TaAl (P-6m2) / DFT (r2SCAN) / N(E) within ~0.2 eV of EF 0.431 states/eV per atom / Fermi-surface average of vF 6.356 10⁵ m/s / Voigt–Reuss–Hill shear modulus 101.0 GPa / Young's modulus E in the Hill approximation 251.6 GPa / elastic constant C11 293.5 GPa / elastic constant C12 126.6 GPa
ScV2N3 (Immm) / BEEF-vdW / N(E) within ~0.2 eV of EF 0.648 states/eV per atom
ScAg2Zn3 (P6/mmm, hexagonal) / vdW-DF-C09 / N(E) within ~0.2 eV of EF 0.463 states/eV per atom
LaAuAl (P-62m) / MN12-L / N(E) within ~0.2 eV of EF 0.446 states/eV per atom
V4Mo3W (Fmmm) / rev-vdW-DF2 / N(E) within ~0.2 eV of EF 0.911 states/eV per atom
MgAu5As (P4/mmm, tetragonal), using the MgPt5As cell parameters / DFT-PBEsol (remark: doubtful) / N(E) within ~0.2 eV of EF 0.255 states/eV per atom
Ce3GaN (Pm-3m, cubic) / HISS / N(E) within ~0.2 eV of EF 0.322 states/eV per atom / spin polarization near the Fermi level -2.70 % / largest atomic spin magnetic moment 0.971 μB
Mn2CuMoO6 (R3, rhombohedral) / DFT (r2SCAN) / N(E) within ~0.2 eV of EF 0.350 states/eV per atom / spin polarization near the Fermi level 100 % / largest atomic spin magnetic moment 4.085 μB
HfNbRuZn (I4/mmm, tetragonal), shear strain of +3.38% between the [001] and [110] directions / HISS / N(E) within ~0.2 eV of EF 0.423 states/eV per atom / strain energy 4.453 meV per atom / τ 2.673 GPa
FeCo2AlC (P4/mmm, tetragonal), +2% biaxial (100) strain at constant perpendicular cell length / revTPSS / N(E) within ~0.2 eV of EF 0.570 states/eV per atom / spin polarization near the Fermi level 7.09 % / largest atomic spin magnetic moment 0.687 μB
Ag2B (Pnnm, orthorhombic) / optB88-vdW / N(E) within ~0.2 eV of EF 0.417 states/eV per atom
Nb4N5 (I4/m, tetragonal), +1.5% [100] uniaxial strain / r2SCAN+SOC / N(E) within ~0.2 eV of EF 0.214 states/eV per atom
Ta8Al (I4/mmm) / DFT (LDA) / N(E) within ~0.2 eV of EF 1.067 states/eV per atom
1T-VSe2 (P-3m1), +1.5% shear strain between [1-100] and [11-20] / LDA (VWN) / N(E) within ~0.2 eV of EF 0.891 states/eV per atom / Fermi-surface average of vF 2.655 10⁵ m/s / largest atomic spin magnetic moment 0.000 μB
CdZr2N (R-3m, rhombohedral), using the MgZr2N cell parameters / LAK / N(E) within ~0.2 eV of EF 0.519 states/eV per atom / Fermi-surface average of vF 4.102 10⁵ m/s
SrLaZn2Ga2 (P-3m1, trigonal) / TM / N(E) within ~0.2 eV of EF 0.497 states/eV per atom